First-principles data

| Crystal | Symmetry | Case | Functional | Remark | Result |
|---|---|---|---|---|---|
| Ca3Ir2Ge4 | C2/m | Fe_{Ir}, 1/8 substitution | HSE12 | doubtful | net magnetic moment of the simulation cell (spin only) 2.542 Bohr magnetons; largest local magnetic moment (spin contribution) 2.763 Bohr magnetons |
| Na2YTlBr6 | R3 | Co_{Tl}, 1/4 substitution | PBEsol+SOC | - | net magnetic moment of the simulation cell (spin only) 2.002 Bohr magnetons; largest local magnetic moment (spin contribution) 1.897 Bohr magnetons; largest orbital moment magnitude on any atom 0.174 Bohr magnetons |
| perovskite LaLuO3 | - | Hf_{La}, 1/8 substitution | GGA-PBEsol | - | net magnetic moment of the simulation cell (spin only) 1 Bohr magnetons; largest local magnetic moment (spin contribution) 0.126 Bohr magnetons |
| ScInN2 | P3m1 | Pb substituting for Sc (site 1 of 3), 1 in 9 | DFT-LDA | doubtful: the moment doesn't fit the electron count, so bands are partly filled on this k-mesh | net magnetic moment of the simulation cell (spin only) 0.875 Bohr magnetons; largest local magnetic moment (spin contribution) 0.155 Bohr magnetons |
| PuCl3 | P63/m | Ti substituting for Pu, 1 in 6 | PBEsol+SOC | - | net magnetic moment of the simulation cell (spin only) 24.36 Bohr magnetons; largest local magnetic moment (spin contribution) 4.753 Bohr magnetons; largest orbital moment magnitude on any atom 3.289 Bohr magnetons |
| Rb2KTeH | P4/mmm | neutral H vacancy, 40-atom cell | DFT-LDA | - | net magnetic moment of the simulation cell (spin only) 0.999 Bohr magnetons; largest local magnetic moment (spin contribution) 0.020 Bohr magnetons |
| Hf2Pt2AlSb | Fdd2 | V_{Hf}[0], cell size N_atoms = 24 | GGA-PBEsol | doubtful | net magnetic moment of the simulation cell (spin only) 0.494 Bohr magnetons; largest local magnetic moment (spin contribution) 0.028 Bohr magnetons |
| MnCrAlO4 | Imma | V_{Al}[0], cell size N_atoms = 28 | r2SCAN+rVV10 | - | net magnetic moment of the simulation cell (spin only) 8.973 Bohr magnetons; largest local magnetic moment (spin contribution) 4.053 Bohr magnetons |
| TaVO5 | Pmc21 | Vac_{O}[0] (site 2 of 5), cell size N_atoms = 28 | r2SCAN meta-GGA | - | net magnetic moment of the simulation cell (spin only) 2 Bohr magnetons; largest local magnetic moment (spin contribution) 0.369 Bohr magnetons |
| Cs2NaLuAt6 | Fm-3m | neutral At vacancy, 30-atom cell | r2SCAN meta-GGA | - | net magnetic moment of the simulation cell (spin only) 1 Bohr magnetons; largest local magnetic moment (spin contribution) 0.161 Bohr magnetons |
| Ba5Co5O14 | P-3m1 | F substituting for O (site 1 of 3), 1 in 14 | WC | - | net magnetic moment of the simulation cell (spin only) 10 Bohr magnetons; largest local magnetic moment (spin contribution) 2.649 Bohr magnetons |
| InAlN2 | Pmn21 | V_{N}[0] (site 2 of 4), cell size N_atoms = 32 | r2SCAN+D4 | doubtful | net magnetic moment of the simulation cell (spin only) 0.933 Bohr magnetons |